With r²SCAN on HSE06 geometries, we obtain for Mn on Ga's site next to Sc on Ga's site in wurtzite GaN (space group P63mc) (charge -1, spin 5/2, about Cs symmetry, nucleus: Mn with 4 N at 2.06 to 2.08 Å, part of the defect and with the most spin) (remark: transition-metal guests' couplings missed their lab check; the orbital term is left out, and may be large) an isotropic ⁵⁵Mn hyperfine coupling a of -73.8 MHz and an axial ⁵⁵Mn hyperfine coupling b (A∥ = a + 2b) of -0.51 MHz.

With r²SCAN molecular dynamics, we obtain for the recoil ejection of HfF from the surface of amorphous HfO₂ initially with 6.7 OH per nm², after 5.0 per nm² of the OH were replaced with F (HfF launched outward along the surface normal with 17.33 eV, all its atoms at one velocity, 3 Hf-O and 2 Hf-F surface bonds, Hf 1.91 Å below the highest atom, 1.19 nm² cell at 0 K, single run, the outgoing fragment being the kicked atoms with any ligands still hanging on, minus any that broke away) (remark: a learned potential made the glass) a force pulling the departing fragment back (at 170.8 fs) of 0.39 eV/Å and a force pulling the departing fragment back (at 218.8 fs) of -0.99 eV/Å.

With r²SCAN, we obtain for Ag at the coincidence boundary between Ru (0001) and 3C-SiC (111) terminated by Si (Γ = 1/0.76 atoms/nm², 4:3 interface supercell, twisted by 30°, SiC lattice strained 1.4% and 1.4%) (remark: not checked against measurements; an idealized interface, with no sites tried inside the SiC) a segregation energy from a substitutional site in bulk Ru (negative if bound) (most stable site) of -1.06 eV.

Calculations on the Sr_Ga defect in beta-Ga₂O₃ (charge 0, spin 1/2, on the Ga site with 6 O at a mean 2.00 Å, about C1 symmetry, nucleus: Sr with 7 O at 2.25 to 2.95 Å, part of the defect, 2.39 Å from the atom with the most spin) with HSE06 (remark: a lower, rearranged state exists; the isotropic part lacks core polarization) yield a principal ⁸⁷Sr hyperfine value (smallest in size) of -0.05 MHz, a principal ⁸⁷Sr hyperfine value (middle in size) of -0.16 MHz and a principal ⁸⁷Sr hyperfine value (largest in size) of -14.6 MHz.

Calculations on substitutional W on the Si site at the C-core 90° Shockley partial in SiC (space group F-43m) (Burgers vector 1/6⟨112⟩, line along ⟨110⟩, glide plane (111), core structure: glide set, with the double-period reconstruction, one defect per 12.3 Å of line) with dielectric-dependent r²SCAN hybrid on r²SCAN geometries (remark: the same calculation in r2SCAN missed its lab check in Si) yield a binding energy to the dislocation (positive if they attract, Fermi level at mid-gap, charge 0 at the core and +1 in the bulk) of 1.65 eV.

With r²SCAN on HSE06 geometries, we obtain for Ca on Al's site next to O on N's site in wurtzite AlN (space group P63mc) (charge +1, spin 1/2, about C1 symmetry, nucleus: O with 3 Al at 1.87 to 1.89 Å and 1 Ca at 2.20 Å, part of the defect, 3.75 Å from the atom with the most spin) a quadrupole coupling eQVzz/h of ¹⁷O of 3.13 MHz and a net spin on the atom (in its Voronoi cell) of 0.000 electrons.

With RPBE ΔSCF on r²SCAN+rVV10 geometries, we obtain for a C atom (bonded to H and 2 C, and to Mo of the surface) of intact adsorbed HfCp(NMe2)3 on bare Mo(110) surface (at a coverage of 0.89/nm²) (remark: not checked against measurements; partly dissociated, with a bond stretched by over 18%) a core-level C 1s binding-energy shift (relative to C bonded to H, 2 C and Hf in gaseous HfCp(NMe2)3, after adding the adsorbate-free surface's work function) of -1.19 eV.

Calculations on the etch step (*O)3Si(OH) + HCl(g) → (*O)3SiCl + H2O(g) (HCl replacing OH) on amorphous SiO₂ surface with OSiMe3 and OH coverages of 2.1 and 2.1 nm⁻², respectively (reacting Si initially has O nearest neighbors at 1.60, 1.61, 1.62 and 1.65 Å and loses its bond to the one at 1.62 Å, 1.45 nm² cell) with transition-state theory on HSE06-D3(BJ)//r²SCAN+rVV10 (remark: r2SCAN+rVV10 missed its lab check on barriers; one patch of a glass that a learned potential made; one site of one small amorphous model) yield a log10 of the rate of crossing the barrier in s⁻¹ (from the gas at 1 Torr, per free site, 25 °C) of -17.1, a log10 of the rate of crossing the barrier in s⁻¹ (from the gas at 1 Torr, per free site, 250 °C) of -8.8, a log10 of the rate of crossing the barrier in s⁻¹ (from the gas at 1 Torr, per free site, 600 °C) of -4.3, a log10 of the rate constant of crossing the barrier in s⁻¹ (from the adsorbed state, 25 °C) of -11.7, a log10 of the rate constant of crossing the barrier in s⁻¹ (from the adsorbed state, 250 °C) of -1.5 and a log10 of the rate constant of crossing the barrier in s⁻¹ (from the adsorbed state, 600 °C) of 3.9.

Calculations on the reaction NiCp(NO)(g) + SiCl4(g) + 5 H2(g) → NiSi(s) + CpH(g) + 4 HCl(g) + NH3(g) + H2O(g) with optB88-vdW//rev-vdW-DF2 (remark: this method missed its lab check, putting depositions too far uphill) yield an electronic reaction energy of -0.93 eV, a reaction free energy with each gas at 1 bar (200 °C) of -0.84 eV, a reaction free energy with each gas at 1 bar (300 °C) of -0.93 eV and a reaction free energy with each gas at 1 bar (400 °C) of -1.00 eV.

Calculations on the reaction O-H* + SiH2Cl2 → O-SiH2Cl* + HCl (first ligand exchange) on a-InGaZnO₄ at a surface coverage of 6.9 OH/nm² (in-plane supercell area of 1.16 nm²) with HSE06-D3(BJ)//r²SCAN+rVV10 (remark: r2SCAN+rVV10 missed its lab check on barriers; a higher saddle may lie on the way; one patch of a glass that a learned potential made) yield an activation barrier (from the adsorbed state) of 0.69 eV, a transition-state energy (relative to the separated reactants) of -0.45 eV, a reverse barrier (from the adsorbed products) of 0.62 eV and an overall barrier (largest rise from any state to a later one, desorption included) of 0.69 eV.

Calculations on the Al_Y–Hf_Y center in cubic Y₂O₃ (space group Ia-3) (charge -1, C1 symmetry, local vibrational mode: the highest of 2 found about its light atoms, mainly a stretch of O-Al) with r²SCAN (remark: its lab check passed, but had no case like this) yield a harmonic wavenumber of 743 cm-1 and a harmonic wavenumber (¹⁸O in place of ¹⁶O at an O 1.76 Å from the defect's Al) of 719 cm-1.

With r²SCAN, we obtain for a Zn atom (with a share of the trapped electrons; neighbours O at 1.94 and 1.97 Å; nearest metal Zn at 2.37 Å; 2.89 Å from the defect) at interstitial H (charge -1; as a hydroxyl; nearest metals Ga at 2.4 Å, Zn at 2.4 Å, Zn at 2.5 Å, Zn at 2.6 Å and Zn at 2.7 Å) in amorphous oxide of Ga and Zn in the atomic ratio 1:2 (remark: such values missed their lab check; a learned potential made the glass; metals trap two of the electrons, and in HSE06 such forms are almost never as stable as charge +1) a quadrupole coupling C_Q of ⁶⁷Zn of 43.5 MHz and a field-gradient asymmetry η of 0.45.